Crystal  Functional  Remark  Shortest Ir-Ir distance [Å]
Σ41 (443)[1-10] symmetric tilt grain boundary in fcc Ir  DFT (r2SCAN)  a lower structure may exist  2.47